Calculated properties

crystal  space group  system  method  result
AgHg2BSe4  I-4  -  PET-OMat-S+D3(BJ) (machine-learned potential)  elastic stiffness constant C44 18.60 GPa; VRH Poisson's ratio 0.374; longitudinal wave velocity of the polycrystalline aggregate 3.322 km s⁻¹; polycrystalline shear wave velocity 1.490 km s⁻¹; θ_D^el 173.7 K
Cu3Au-type PtNi3  -  (111) surface, 8.3 Å film  PBEsol  surface energy per unit area 2.1 J m⁻²